a regular Si-Si bond with added H and OH near the interface of Si4O5N2 on Si(001), 0.1 Å into the amorphous Si4O5N2 from interface 2 by r2SCAN meta-GGA (remark: one site in one model; a lower state of another sort isn't counted; a lower structure may be missing; its depth differs with its charge; not checked against measurements) => binding energy (positive if bound) relative to a free H atom and a free OH radical (charge 0 before and after) 5.69 eV, binding energy (positive if bound) relative to a free H atom and a free OH radical (Fermi level at the VBM of Si) 5.69 eV, binding energy (positive if bound) relative to a free H atom and a free OH radical (Fermi level at mid-gap of Si) 5.69 eV, binding energy (positive if bound) relative to a free H atom and a free OH radical (Fermi level at the CBM of Si) 5.69 eV